{"formula": "Y2Ga2AlN5", "sg": "R3m, No. 160", "xc": "PBEsol", "hole mass (harmonic mean over directions) [m_e]": 1.825}
{"formula": "Nb8Ga", "sg": "Fmmm, No. 69", "xc": "SevenNet-l3i5 (machine-learned potential)", "volume [Å³/atom]": 18}
{"formula": "Au2GaBS4", "sg": "I-4, No. 82", "xc": "r2SCAN+D4", "formation energy [eV/atom]": -0.4}
{"formula": "Sr2Ag2AsPO8", "sg": "Amm2, No. 38", "case": "+2% uniaxial deformation along [010], cell otherwise fixed", "xc": "PBEsol", "energy relative to the unstrained cell [meV/atom]": 2.330, "uniaxial stress, positive in tension [GPa]": 2.541}